Computed values

Crystal & Symmetry & Method & Result \\
\hline
KBaP (potassium barium phosphide) & P$\bar{6}$2m, #189 & r2SCAN & volume 32.9 Å³/atom \\
Ac-Pt compound AcPt$_2$ & P6/mmm, #191 & PBE & computed band gap 0.00 eV \\
NiBi$_6$Br (nickel bismuth bromide) & Cm, #8 & r²SCAN+rVV10 & highest plasma frequency 3.54 eV; ratio of the highest to the middle plasma frequency 3.5 \\
Rh5Cd2ZnB2 & P4/mbm & a learned potential, quasi-harmonic to first order, on a structure that the potential relaxed and DFT didn't & mean linear thermal expansion at 300 K by a learned potential 9.9 10⁻⁶/K; mean linear thermal expansion from 300 to 1000 K by a learned potential 10.6 10⁻⁶/K; mean Grüneisen parameter at 300 K by a learned potential 2.00; thermal pressure coefficient at 300 K by a learned potential 5.69 MPa/K; thermal expansion along a at 300 K by a learned potential 10.5 10⁻⁶/K; thermal expansion along b at 300 K by a learned potential 10.5 10⁻⁶/K \\
Li$_6$Ca$_2$CdO$_6$ (lithium calcium cadmium oxide) & R$\bar{3}$, #148 & r2SCAN & hole mass in the heaviest direction 8.90 mₑ; holes' distance to the next band at their edge 0.10 eV; electrons' least distance to the next band, among the states near their edge 2.58 eV; holes' least distance to the next band, among the states near their edge 0.00 eV \\
ThSbAs & P4/nmm & PBEsol & resistivity at 300 K of a square wire 8 nm wide 38.7 μΩ cm \\
Tl$_2$TeO$_3$ & Pna2$_1$, #33 & r²SCAN+rVV10 & net moment 0.00 μB/atom \\
LiLaI$_2$ (lithium lanthanum iodide) & P$\bar{6}$m2, #187 & r²SCAN+rVV10 & net moment 0.00 μB/atom \\